Calculated properties

InAl7N8 [Cm], Er on Al's site, an ordered alloy, on the 2a site with 4 N neighbours at a mean 1.91 Å
functional: r2SCAN meta-GGA
number of unpaired non-4f electrons (q = +1): 1
number of unpaired non-4f electrons (q = 0): 0.0

2H-MoS2 [P63/mmc], Gd on Mo's site
functional: r2SCAN+rVV10
remark: the spin is unsure
number of unpaired non-4f electrons (q = 0): 1
number of unpaired non-4f electrons (q = -2): 1
number of unpaired non-4f electrons (q = -3): 0.0